First-principles data

| formula | space group | case | functional | result |
|---|---|---|---|---|
| MnFeCoNi5 | Pmm2 | (001) in-plane biaxial strain of +3.6% | PET-OMat-S (machine-learned potential) | energy relative to the unstrained cell 15.51 meV/atom; mean in-plane stress, positive in tension 5.864 GPa |
| CaCd2P2 | P-3m1 | +1% biaxial strain in the (0001) plane | GLLB-SC | electron effective mass 0.23 electron masses |
| InGaSb2 | C222 | - | GGA-PBEsol | density of states within about 0.4 eV of the Fermi level 0.407 states/eV per atom |
| TaCrMo2N4 | P-6m2 | -0.75% uniaxial strain parallel to [11-20] | GGA-PBEsol | lattice constant a 2.820 Å; lattice constant c 11.12 Å; density 10.48 g/cm³; mean distance to the nearest neighbour 2.119 Å; shortest distance from Ta to its first shell of neighbours 2.164 Å; longest distance from Ta to its first shell of neighbours 2.169 Å |
| Zr2TiPtSi4 | Pm | (100) in-plane biaxial strain of +2% | GGA-PBE | volume 16.7 Å³ per atom |
| KNaHI | P4mm | - | GGA-PBE | elastic constant C33 23.95 GPa; elastic constant C44 1.05 GPa; Poisson's ratio (Hill average) 0.348 |
| PdAg3 | P-6m2 | - | r2SCAN+rVV10 | volume 16.4 Å³ per atom |
| olivine-type CaCoGeO4 | - | - | r2SCAN meta-GGA | magnetic moment 0.43 μB per atom |